First-principles data

## Cl loss from Ta(CH3)3Cl2* to give Ta(CH3)3Cl* and Cl* on the Si-terminated (10-12) facet of TaSi2 already carrying 17.7 Ta adatoms per nm², slab area 1.53 × 10⁻¹⁴ cm² per cell
harmonic transition-state theory on RPBE//rev-vdW-DF2 results
remark: the layer has a lower arrangement that the search missed; the barrier may be far too high, as the path may not begin at the reactant's lowest pose; the surface itself rearranges; may be too fast, as any rise to the separated fragments isn't counted
reactive sticking coefficient at 300 °C (log10): 0.0

## near-interfacial V_O in an amorphous ZrO2/SiO2 bilayer, both layers amorphous, 2.7 Å from interface 2 in a-SiO2, coordinated by 2 Si
HSE06 hybrid DFT results
remark: one site in one model; not converged with the cell's size; this method missed its lab check
effective correlation energy U_eff at charge state +1: -1.19 eV